1. SiOₓ (amorphous, x = 1.75, cell formula Si40O70), reaction Si-Si + HCl → Si-Cl + H-Si of one molecule with one Si-Si bond, local geometry of one site picked for a low-lying saddle point: 2.35 Å bond from the attacked Si (bound to 3 O, 1 Si) to the leaving Si (bound to 3 O, 1 Si, angles to the bond 102°, 103° and 132°): transition-state theory on r2SCAN+rVV10 (remark: not checked against measurements; the glass is a bond-switching model; the highest of 2 saddles; no tunnelling or back reaction) common logarithm of the preexponential factor A in s⁻¹ (T = 900 °C, zero-point contribution included) 12.6
2. GeSe glass, reaction Ge-Se + HCl → Ge-Cl + H-Se of one molecule with one Ge-Se bond, single representative bond, d(Ge–Se) = 2.4 Å, ∠Ge–Se–Ge = 96°, attacked Ge bonded to 2 Se + 2 Ge, leaving Se to 2 Ge: transition-state theory on r2SCAN+rVV10 (remark: not checked against measurements; a learned potential made the glass; other bonds change too; the highest of 2 saddles; rough, as the saddle's unstable mode wasn't resolved; the attacked bond doesn't fully break; no tunnelling or back reaction) common logarithm of the preexponential factor A in s⁻¹ (T = 900 °C, zero-point contribution included) 12.9